Simulation summary

Calculations on KCrP2Se4S3 (space group C2, no. 5) with r2SCAN+rVV10 yield a ⟨q_Bader⟩(K) of 0.86 e, a ⟨q_Bader⟩(Cr) of 1.32 e, a ⟨q_Bader⟩(P) of 0.97 e, a ⟨q_Bader⟩(Se) of -0.47 e and a ⟨q_Bader⟩(S) of -0.74 e.